LiSi2N3 (space group Cmc21) by r2SCAN -> max. thickness-shear k² 2.3 %, maximum clamped-film piezoelectric constant e<sub>31</sub>,f 0.63 C/m², highest piezoelectric harvester figure of merit 4.6 GPa
InRh<sub>2</sub>Nb<sub>2</sub>Sb (space group I-42d, tetragonal) by r2SCAN -> max. thickness-shear k² 3.6 %, maximum clamped-film piezoelectric constant e<sub>31</sub>,f 1.04 C/m², highest piezoelectric harvester figure of merit 3.7 GPa